Calculated properties

r2SCAN predicts that InPdScLi (F-43m) has a Re ε_r at 633 nm wavelength of 3.4 and an imaginary part of the relative permittivity at 633 nm of 20. r2SCAN predicts that Sr3Ge2N2 (P21/m) has a Re ε_r at 633 nm wavelength of 9.1 and an imaginary part of the relative permittivity at 633 nm of 2.5.